According to DFT (PBEsol), Mg4SnSe2Te3 in R3m (biaxial ε_∥ = +2%, (0001) plane) has a volume of 25.3 Å³ per atom. According to PET-MAD-S 1.6 (machine-learned potential), CaHe2TiF6 in Fm-3m has a shear modulus (Hill average) of 25.83 GPa, a Young's modulus (Hill average) of 67.14 GPa, an elastic constant C11 of 147.8 GPa, an elastic constant C12 of 9.93 GPa, an elastic constant C44 of 11.47 GPa and a Poisson's ratio (Hill average) of 0.300. At the HSE06 hybrid DFT level, AlSb3Nb4O16 in P1 (remark: doubtful: the cell isn't fully relaxed) shows a volume of 14.7 Å³ per atom. At the r2SCAN meta-GGA level, Mg2CrSO8 in Amm2 shows a transverse speed of sound in a polycrystal of 3.993 km/s and an elastic Debye temperature of 582.7 K. At the r2SCAN meta-GGA level, MgCdZnO3 in P3m1 (pressure: 15 GPa) shows a theoretical smallest direct gap of 1.043 eV. At the DFT (PBEsol) level, Sn2PbSi in C2/m shows a volume of 31.9 Å³ per atom. According to SG4, BaScAgTeSe2 in Cmc21 has an energy of formation of -1.33 eV per atom. At the HSE06 hybrid DFT level, NiPd3In2 in P-3m1 (on the lattice of NiCu3In2) (remark: without LO-TO splitting) shows a top optical phonon of 236 cm⁻¹.